Computed values

[revTPSS] SiO2 (space group P1): median optical transition energy = 13.51 eV
[SCAN] ordered CdS0.75Te0.25 (space group Cm, No. 8): median optical transition energy = 5.194 eV
[r2SCAN meta-GGA] K2Li2TiSe4 (space group C222, No. 21): median optical transition energy = 5.559 eV
[HSE06 hybrid DFT] TaNbO5 (space group P4/nmm, No. 129): median optical transition energy = 8.857 eV
[HSE06 hybrid DFT] Ir4As4Te3Se (space group R3, No. 146): median optical transition energy = 4.680 eV, IrAsTe–IrAsSe mixing energy (P213 endmembers as reference) = 20.74 meV/atom
[r2SCAN+rVV10] Ga4TeSeS2 (space group Cm, No. 8): median optical transition energy = 5.126 eV
[HSE06 hybrid DFT] Ag3ScAl2O6 (space group C2/m, No. 12): median optical transition energy = 6.630 eV
[mBJ] SnPb5S3Te3 (space group Cm, No. 8): median optical transition energy = 2.877 eV
[HSE06 hybrid DFT] Se8Te3O (space group C2, No. 5): median optical transition energy = 2.826 eV
[rev-vdW-DF2] Ge3AsO4F3 (space group R3, No. 146): median optical transition energy = 6.926 eV
[rev-vdW-DF2] SnPtTeS3 (space group P1, No. 1): median optical transition energy = 2.542 eV, SnPtTe4–SnPtS4 mixing energy (C2/m endmembers as reference) = 8.379 meV/atom
[HSE06+BSE] KAlSe2 (space group C2/c, No. 15): median optical transition energy = 6.067 eV